crystal & system & functional & remark & open-circuit longitudinal sound velocity along the c axis [km/s] \\
\hline
wurtzite AlN with Sc on 8.33% of the cation sites & (0001) film at -2% biaxial strain, one quasi-random Al44Sc4N48 cell & LDA & not checked against measurements & 10.74 \\
wurtzite ZnO alloyed with Mg at 50% of the cation sites & (0001) film, biaxial strain ε = -1%, one quasi-random cation arrangement in a Zn$_{24}$Mg$_{24}$O$_{48}$ cell & PBEsol & not checked against measurements & 7.16 \\
wurtzite GaN with Li on 4.17% of the cation sites and P on 4.17% of the cation sites & stress-free, one quasi-random Ga44Li2P2N48 cell & LDA & not checked against measurements & 8.07 \\
arsenic-substituted Al$_{0.75}$Sc$_{0.25}$N in the wurtzite structure at an anion-site concentration of 2.08% & no applied stress, one SQS realization with cell contents Al$_{36}$Sc$_{12}$N$_{47}$As & HSE06 & - & 9.28 \\
wurtzite ZnO with Hf on 2.08% of the cation sites and compensating vacancies on 2.08% of the cation sites & stress-free, one quasi-random Zn46HfO48 cell & r2SCAN & not checked against measurements & 6.06 \\
wz-AlN:Mg,Si with 16.7% Mg and 16.7% Si as percentages of all cation sites & (0001) film, biaxial strain ε = +2%, one quasi-random cation arrangement in an Al$_{32}$Mg$_{8}$Si$_{8}$N$_{48}$ cell & r2SCAN & not checked against measurements & 10.28 \\
wurtzite AlN alloyed with Y at 33.3% of the cation sites & (0001) film, biaxial strain ε = +2%, one quasi-random cation arrangement in an Al$_{32}$Y$_{16}$N$_{48}$ cell & LDA & not checked against measurements & 7.79 \\
wz-GaN:Zn,Si with 16.7% Zn and 16.7% Si as percentages of all cation sites & (0001) film, biaxial strain ε = +2%, one quasi-random cation arrangement in a Ga$_{32}$Zn$_{8}$Si$_{8}$N$_{48}$ cell & LDA & not checked against measurements & 8.07 \\
wz-GaN:Ca,Zr with 25% Ca and 25% Zr as percentages of all cation sites & no applied stress, one SQS realization with cell contents Ga$_{24}$Ca$_{12}$Zr$_{12}$N$_{48}$ & LDA & not checked against measurements & 5.92 \\
wz-GaN:Zn,Ta with 4.17% Zn and 2.08% Ta as percentages of all cation sites & no applied stress, one SQS realization with cell contents Ga$_{45}$Zn$_{2}$TaN$_{48}$ & r²SCAN+rVV10 & not checked against measurements & 7.91 \\
wz-AlN:Ca,Hf with 16.7% Ca and 16.7% Hf as percentages of all cation sites & (0001) film, biaxial strain ε = -2%, one quasi-random cation arrangement in an Al$_{32}$Ca$_{8}$Hf$_{8}$N$_{48}$ cell & PBEsol & not checked against measurements & 7.44 \\
wurtzite Al$_{0.75}$Sc$_{0.25}$N doped with O (12.5% of anion sites), charge-compensated by cation vacancies (4.17% of cation sites) & no applied stress, one SQS realization with cell contents Al$_{34}$Sc$_{12}$N$_{42}$O$_{6}$ & r2SCAN & - & 9.16 \\